[r2SCAN+rVV10] Y3Se2 in No. 164: imaginary part of the interband dielectric function at 0.5 eV = 50, imaginary part of the interband dielectric function at 0.75 eV = 38, imaginary part of the interband dielectric function at 1 eV = 25, imaginary part of the interband dielectric function at 1.25 eV = 19, imaginary part of the interband dielectric function at 1.5 eV = 17, imaginary part of the interband dielectric function at 2 eV = 11
[DFT (r2SCAN)] Au7Rh in No. 225: imaginary part of the interband dielectric function at 0.5 eV = 60, imaginary part of the interband dielectric function at 0.75 eV = 55, imaginary part of the interband dielectric function at 1 eV = 53, imaginary part of the interband dielectric function at 1.25 eV = 52, imaginary part of the interband dielectric function at 1.5 eV = 38, imaginary part of the interband dielectric function at 2 eV = 14
[DFT (r2SCAN)] Y3Cu2Zn7 in R-3m: imaginary part of the interband dielectric function at 3 eV = 8.3, imaginary part of the interband dielectric function at 5 eV = 8.0
[DFT (r2SCAN)] Au3Mg in No. 194: imaginary part of the interband dielectric function at 0.5 eV = 87, imaginary part of the interband dielectric function at 0.75 eV = 63, imaginary part of the interband dielectric function at 1 eV = 41, imaginary part of the interband dielectric function at 1.25 eV = 18, imaginary part of the interband dielectric function at 1.5 eV = 11, imaginary part of the interband dielectric function at 2 eV = 5.6
[DFT (r2SCAN)] Ru3CrSc2 in No. 194: imaginary part of the interband dielectric function at 0.5 eV = 104, imaginary part of the interband dielectric function at 0.75 eV = 66, imaginary part of the interband dielectric function at 1 eV = 57, imaginary part of the interband dielectric function at 1.25 eV = 53, imaginary part of the interband dielectric function at 1.5 eV = 44, imaginary part of the interband dielectric function at 2 eV = 31
[DFT (r2SCAN)] Be3Co in No. 139: imaginary part of the interband dielectric function at 3 eV = 16, imaginary part of the interband dielectric function at 5 eV = 8.7
[DFT (r2SCAN)] W7Ta in No. 166: imaginary part of the interband dielectric function at 3 eV = 20, imaginary part of the interband dielectric function at 5 eV = 19
[r2SCAN+rVV10] Ba2Pt4AgBi3 in P-4m2: imaginary part of the interband dielectric function at 0.5 eV = 39, imaginary part of the interband dielectric function at 0.75 eV = 29, imaginary part of the interband dielectric function at 1 eV = 15, imaginary part of the interband dielectric function at 1.25 eV = 13, imaginary part of the interband dielectric function at 1.5 eV = 13, imaginary part of the interband dielectric function at 2 eV = 18
[DFT (r2SCAN)] LuNiBC in P4/nmm: imaginary part of the interband dielectric function at 3 eV = 11, imaginary part of the interband dielectric function at 5 eV = 5.6
[DFT (r2SCAN)] SmLi3Sb2 in No. 164: imaginary part of the interband dielectric function at 3 eV = 11, imaginary part of the interband dielectric function at 5 eV = 11
[DFT (r2SCAN)] Ir6TaSc in No. 123: imaginary part of the interband dielectric function at 0.5 eV = 50, imaginary part of the interband dielectric function at 0.75 eV = 31, imaginary part of the interband dielectric function at 1 eV = 32, imaginary part of the interband dielectric function at 1.25 eV = 42, imaginary part of the interband dielectric function at 1.5 eV = 24, imaginary part of the interband dielectric function at 2 eV = 22
[DFT (r2SCAN)] InCu3Sr2Ge4 in No. 115: imaginary part of the interband dielectric function at 3 eV = 14, imaginary part of the interband dielectric function at 5 eV = 7.2